Calculations on monoclinic Ru2Pd2Si3Ge in Pm with PET-OMat-S (machine-learned potential) yield a shear modulus (Hill average) of 86.15 GPa, a Young's modulus (Hill average) of 222.1 GPa, a Poisson's ratio (Hill average) of 0.289, a longitudinal speed of sound in a polycrystal of 5.970 km/s, a transverse speed of sound in a polycrystal of 3.251 km/s and an elastic Debye temperature of 442.1 K. With PW91, we obtain for hexagonal Fe2Cu2InAl in P-6m2 a calculated band gap of 0.00 eV. With HSE06@PBE, we obtain for a sheet of Cd3Pb2SiCl18 a calculated smallest direct gap of 2.706 eV. Calculations on rhombohedral Li2Cd2NAs in R3m (10 GPa) with DFT-PBEsol yield a lattice constant a of 3.966 Å, a lattice constant c of 19.13 Å, a density of 6.265 g/cm³, a mean distance to the nearest neighbour of 2.258 Å, a shortest distance from N to its first shell of neighbours of 2.035 Å and a longest distance from N to its first shell of neighbours of 2.391 Å.